Calculated properties

[HSE06 on r2SCAN geometries] InGaZnO4 (amorphous), Zn atom (with a share of the trapped electrons; neighbours O at 1.89, 1.98 and 2.00 Å; nearest metal In at 2.68 Å; 2.27 Å from the defect) at an O vacancy holding one H (charge -1; as H on metal; the missing O was bonded to 1 In, 1 Ga and 2 Zn; nearest metals Ga at 2.0 Å, In at 2.1 Å, Zn at 2.3 Å, Zn at 2.4 Å and In at 3.6 Å) (remark: such values missed their lab check; a learned potential made the glass; it may ionize in a larger cell; metals trap two of the electrons, and in HSE06 such forms are almost never as stable as charge +1): ⁶⁷Zn NMR quadrupolar coupling parameter C_Q = -25.6 MHz, EFG asymmetry parameter η = 0.34
[HSE06 on r2SCAN geometries] In-Ga-Zn oxide (amorphous, 1:3:2 metal atomic ratio), Zn atom (bonded to 4 O; 3.28 Å from the defect) at an O vacancy holding one H (charge +1; as H on metal; the missing O was bonded to 2 Ga and 1 Zn; nearest metals Ga at 1.7 Å, Zn at 1.9 Å, Ga at 2.1 Å, Ga at 2.9 Å and In at 3.5 Å) (remark: such values missed their lab check; a learned potential made the glass): ⁶⁷Zn NMR quadrupolar coupling parameter C_Q = 23.2 MHz
[HSE06 on r2SCAN geometries] amorphous indium zinc oxide with an atomic In:Zn ratio of 1:3, Zn atom (bonded to 3 O and 1 H; to 4 O without the defect; 1.65 Å from the defect) at an O vacancy holding two H (charge 0; as two H on metals; the missing O was bonded to 1 In and 3 Zn; nearest metals Zn at 2.1 Å, Zn at 2.1 Å, Zn at 2.3 Å, In at 2.3 Å and Zn at 3.2 Å) (remark: such values missed their lab check; a learned potential made the glass): ⁶⁷Zn NMR quadrupolar coupling parameter C_Q = 11.6 MHz
[r²SCAN] amorphous In-Ga-Zn oxide (In:Ga:Zn = 2:2:1), Zn atom (bonded to 4 O; to 5 O without the defect; 2.36 Å from the defect) at interstitial H (charge +1; as a hydroxyl; nearest metals Ga at 2.3 Å, Ga at 2.3 Å, Zn at 2.4 Å, Zn at 2.5 Å and In at 2.6 Å) (remark: such values missed their lab check; a learned potential made the glass; includes a lasting rearrangement of the glass): ⁶⁷Zn NMR quadrupolar coupling parameter C_Q = 23.0 MHz, EFG asymmetry parameter η = 0.42
[LAK on r2SCAN geometries] amorphous indium zinc oxide with an atomic In:Zn ratio of 1:1, Zn atom (bonded to 4 O; 3.20 Å from the defect) at an O vacancy (charge +2; the missing O was bonded to 2 In and 2 Zn; nearest metals Zn at 2.1 Å, In at 2.3 Å, In at 2.5 Å, Zn at 3.0 Å and Zn at 3.1 Å) (remark: such values missed their lab check; a learned potential made the glass; the sign means little, as η is near 1): ⁶⁷Zn NMR quadrupolar coupling parameter C_Q = 22.0 MHz
[r²SCAN] In-Ga-Zn oxide (amorphous, 4:2:3 metal atomic ratio), Zn atom (bonded to 4 O; 3.64 Å from the defect) at an O vacancy (charge 0; the missing O was bonded to 2 In and 2 Ga; nearest metals Ga at 1.5 Å, Ga at 1.9 Å, In at 2.4 Å, In at 2.5 Å and Zn at 3.5 Å) (remark: such values missed their lab check; a learned potential made the glass; it may ionize in a larger cell): ⁶⁷Zn NMR quadrupolar coupling parameter C_Q = -24.3 MHz, EFG asymmetry parameter η = 0.66
[LAK on r2SCAN geometries] In-Ga-Zn oxide (amorphous, 2:1:2 metal atomic ratio), Zn atom (bonded to 4 O; 3.66 Å from the defect) at interstitial H (charge -1; as H on metal; nearest metals Zn at 1.8 Å, In at 1.9 Å, Zn at 2.4 Å, In at 3.3 Å and Zn at 3.4 Å) (remark: such values missed their lab check; a learned potential made the glass; usually not the lowest form at this charge): ⁶⁷Zn NMR quadrupolar coupling parameter C_Q = -10.9 MHz
[HSE06 on r2SCAN geometries] amorphous gallium zinc oxide with an atomic Ga:Zn ratio of 1:1, Zn atom (bonded to 4 O; 2.67 Å from the defect) at interstitial H (charge -1; as a hydroxyl; nearest metals Ga at 2.2 Å, Ga at 2.4 Å, Zn at 2.4 Å, Zn at 2.6 Å and Zn at 2.7 Å) (remark: such values missed their lab check; a learned potential made the glass; metals trap two of the electrons, and in HSE06 such forms are almost never as stable as charge +1; includes a lasting rearrangement of the glass): ⁶⁷Zn NMR quadrupolar coupling parameter C_Q = 19.4 MHz
[r²SCAN] In-Ga-Zn oxide (amorphous, 1:4:1 metal atomic ratio), Zn atom (bonded to 5 O; 3.84 Å from the defect) at an O vacancy holding one H (charge -1; as H on metal; the missing O was bonded to 1 In and 2 Ga; nearest metals Ga at 1.5 Å, In at 1.6 Å, Ga at 2.3 Å, Ga at 3.3 Å and Zn at 3.6 Å) (remark: such values missed their lab check; a learned potential made the glass; metals trap two of the electrons, and in HSE06 such forms are almost never as stable as charge +1): ⁶⁷Zn NMR quadrupolar coupling parameter C_Q = -16.5 MHz, EFG asymmetry parameter η = 0.55
[r²SCAN] In-Ga-Zn oxide (amorphous, 1:3:6 metal atomic ratio), Zn atom (bonded to 4 O at 1.95 to 2.05 Å), pristine, quenched model 2 (remark: such values missed their lab check; a learned potential made the glass; the sign means little, as η is near 1): ⁶⁷Zn NMR quadrupolar coupling parameter C_Q = -6.9 MHz, EFG asymmetry parameter η = 0.99
[LAK on r2SCAN geometries] amorphous In-Ga-Zn oxide (In:Ga:Zn = 3:1:2), Zn atom (bonded to 5 O; 2.47 Å from the defect) at an O vacancy holding two H (charge 0; as two H on metals; the missing O was bonded to 2 In and 1 Ga; nearest metals In at 1.8 Å, Ga at 2.1 Å, In at 2.4 Å, Ga at 3.1 Å and Zn at 3.4 Å) (remark: such values missed their lab check; a learned potential made the glass; includes a lasting rearrangement of the glass): ⁶⁷Zn NMR quadrupolar coupling parameter C_Q = -30.1 MHz
[HSE06 on r2SCAN geometries] In-Ga-Zn oxide (amorphous, 1:1:4 metal atomic ratio), Zn atom (bonded to 4 O; 2.76 Å from the defect) at interstitial H (charge -1; as a hydroxyl; nearest metals In at 2.5 Å, Zn at 2.7 Å, Zn at 2.7 Å, Zn at 2.7 Å and Zn at 2.7 Å) (remark: such values missed their lab check; a learned potential made the glass; metals trap two of the electrons, and in HSE06 such forms are almost never as stable as charge +1; includes a lasting rearrangement of the glass): ⁶⁷Zn NMR quadrupolar coupling parameter C_Q = 16.9 MHz
[r²SCAN] amorphous indium zinc oxide with an atomic In:Zn ratio of 1:2, Zn atom (bonded to 4 O; 2.94 Å from the defect) at an O vacancy holding one H (charge +1; as H on metal; the missing O was bonded to 1 In and 3 Zn; nearest metals Zn at 1.6 Å, Zn at 2.3 Å, In at 2.3 Å, Zn at 2.9 Å and Zn at 3.6 Å) (remark: such values missed their lab check; a learned potential made the glass; includes a lasting rearrangement of the glass): ⁶⁷Zn NMR quadrupolar coupling parameter C_Q = -30.6 MHz, EFG asymmetry parameter η = 0.76
[r²SCAN] In-Ga-Zn oxide (amorphous, 3:1:1 metal atomic ratio), Zn atom (bonded to 4 O; 3.71 Å from the defect) at an O vacancy holding one H (charge -1; as H on metal; the missing O was bonded to 3 In and 1 Ga; nearest metals Ga at 1.7 Å, In at 2.4 Å, In at 2.6 Å, In at 2.9 Å and In at 3.4 Å) (remark: such values missed their lab check; a learned potential made the glass; it may ionize in a larger cell; metals trap two of the electrons, and in HSE06 such forms are almost never as stable as charge +1; includes a lasting rearrangement of the glass): ⁶⁷Zn NMR quadrupolar coupling parameter C_Q = -26.7 MHz, EFG asymmetry parameter η = 0.60
[LAK on r2SCAN geometries] amorphous Ga-Zn oxide (Ga:Zn = 5:1), Zn atom (bonded to 4 O; to 5 O without the defect; 2.69 Å from the defect) at an O vacancy (charge +2; the missing O was bonded to 2 Ga and 2 Zn; nearest metals Ga at 2.2 Å, Ga at 2.4 Å, Zn at 2.5 Å, Zn at 2.7 Å and Ga at 3.0 Å) (remark: such values missed their lab check; a learned potential made the glass; includes a lasting rearrangement of the glass): ⁶⁷Zn NMR quadrupolar coupling parameter C_Q = 41.3 MHz
[HSE06 on r2SCAN geometries] amorphous In-Ga-Zn oxide (In:Ga:Zn = 5:1:6), Zn atom (bonded to 4 O; 3.74 Å from the defect) at an O vacancy (charge 0; the missing O was bonded to 1 In, 1 Ga and 1 Zn; nearest metals Ga at 1.5 Å, Zn at 1.7 Å, In at 2.4 Å, Zn at 3.2 Å and In at 3.7 Å) (remark: such values missed their lab check; a learned potential made the glass): ⁶⁷Zn NMR quadrupolar coupling parameter C_Q = 16.9 MHz
[HSE06 on r2SCAN geometries] In-Ga-Zn oxide (amorphous, 1:1:2 metal atomic ratio), Zn atom (bonded to 4 O; 3.19 Å from the defect) at interstitial H (charge -1; as H on metal; nearest metals Zn at 1.7 Å, In at 1.9 Å, Zn at 2.3 Å, Zn at 2.9 Å and Ga at 3.1 Å) (remark: such values missed their lab check; a learned potential made the glass; usually not the lowest form at this charge; includes a lasting rearrangement of the glass): ⁶⁷Zn NMR quadrupolar coupling parameter C_Q = 26.1 MHz
[r²SCAN] amorphous gallium zinc oxide with an atomic Ga:Zn ratio of 1:2, Zn atom (bonded to 4 O; 3.00 Å from the defect) at an O vacancy holding one H (charge -1; as H on metal; the missing O was bonded to 2 Ga and 1 Zn; nearest metals Zn at 1.6 Å, Ga at 1.8 Å, Zn at 3.0 Å, Ga at 3.2 Å and Zn at 3.3 Å) (remark: such values missed their lab check; a learned potential made the glass; metals trap two of the electrons, and in HSE06 such forms are almost never as stable as charge +1): ⁶⁷Zn NMR quadrupolar coupling parameter C_Q = 14.8 MHz, EFG asymmetry parameter η = 0.30
[r²SCAN] amorphous In-Ga-Zn oxide (In:Ga:Zn = 2:1:1), Zn atom (bonded to 5 O at 1.95 to 2.44 Å), defect-free, quenched sample 2 (remark: such values missed their lab check; a learned potential made the glass; the sign means little, as η is near 1): ⁶⁷Zn NMR quadrupolar coupling parameter C_Q = 26.4 MHz, EFG asymmetry parameter η = 0.91
[HSE06 on r2SCAN geometries] amorphous indium zinc oxide with an atomic In:Zn ratio of 2:1, Zn atom (bonded to 5 O at 1.99 to 2.22 Å), pristine, quenched model 1 (remark: such values missed their lab check; a learned potential made the glass): ⁶⁷Zn NMR quadrupolar coupling parameter C_Q = 10.1 MHz
[HSE06 on r2SCAN geometries] In-Ga-Zn oxide (amorphous, 2:1:3 metal atomic ratio), Zn atom (bonded to 5 O; 3.72 Å from the defect) at an O vacancy holding one H (charge +1; as H on metal; the missing O was bonded to 2 In and 2 Zn; nearest metals In at 1.9 Å, Zn at 1.9 Å, In at 2.4 Å, Zn at 2.4 Å and Zn at 3.7 Å) (remark: such values missed their lab check; a learned potential made the glass): ⁶⁷Zn NMR quadrupolar coupling parameter C_Q = 15.8 MHz
[r²SCAN] amorphous Ga-Zn oxide (Ga:Zn = 1:5), Zn atom (bonded to 4 O; 3.36 Å from the defect) at interstitial H (charge -1; as a hydroxyl; nearest metals Zn at 2.3 Å, Zn at 2.4 Å, Ga at 2.5 Å, Zn at 2.5 Å and Zn at 2.6 Å) (remark: such values missed their lab check; a learned potential made the glass; it may ionize in a larger cell; metals trap two of the electrons, and in HSE06 such forms are almost never as stable as charge +1; includes a lasting rearrangement of the glass): ⁶⁷Zn NMR quadrupolar coupling parameter C_Q = 31.3 MHz, EFG asymmetry parameter η = 0.11
[HSE06 on r2SCAN geometries] amorphous In-Ga-Zn oxide (In:Ga:Zn = 2:3:1), Zn atom (bonded to 4 O; 3.48 Å from the defect) at an O vacancy (charge +2; the missing O was bonded to 1 In and 2 Ga; nearest metals Ga at 2.2 Å, In at 2.3 Å, Ga at 2.4 Å, Ga at 3.4 Å and Zn at 3.5 Å) (remark: such values missed their lab check; a learned potential made the glass): ⁶⁷Zn NMR quadrupolar coupling parameter C_Q = 29.3 MHz
[HSE06 on r2SCAN geometries] amorphous indium zinc oxide with an atomic In:Zn ratio of 1:5, Zn atom (bonded to 4 O at 1.92 to 2.13 Å) (the lower in coupling of 2 such), pristine, quenched model 2 (remark: such values missed their lab check; a learned potential made the glass): ⁶⁷Zn NMR quadrupolar coupling parameter C_Q = -19.4 MHz